## orthorhombic Nb₂V₂PdIn (Cmm2, #35), periodic 2/2 multilayer
r2SCAN results
formation energy from the elements: -0.15 eV per atom

## MoWCoNi (P4/nmm), 1 + 1 superlattice
HSE06 results
density of states within about 0.4 eV of the Fermi energy: 0.485 states/eV per atom
spin polarisation in the vicinity of the Fermi level: 22.71 %
largest on-site spin moment: 1.682 Bohr magnetons

## orthorhombic ZrCoGe (Pnma, #62)
HSE06 results
formation energy from the elements: -0.58 eV per atom

## tetragonal Ta₂Ni₃ (P4/nmm, #129)
PBEsol results
V/N: 13.3 Å³/atom

## tetragonal Fe₂CoGa₄ (I4/mmm, #139)
PBEsol results
remark: doubtful: the average over energy may be far from the value at the Fermi level itself, and can even change the other way
density of states within about 0.4 eV of the Fermi energy: 0.675 states/eV per atom

## Ga₂TeSe, 2D sheet, bilayer, one layer rotated by 180°, Se directly above Te
r2SCAN results
remark: doubtful
E_vac − E_VBM: 4.97 eV

## Co2ZnSi (P4/mmm)
PBEsol results
volumetric mass density: 8.119 g cm⁻³
average nearest-neighbor distance: 2.372 angstrom
unit cell dimension a: 2.695 angstrom
unit cell dimension c: 5.950 angstrom
average distance d_avg from Co to the 13 nearest atoms: 2.524 angstrom

## trigonal Au₂In₃ (P3̄m1, #164)
r2SCAN results
density of states within about 0.4 eV of the Fermi energy: 0.354 states/eV per atom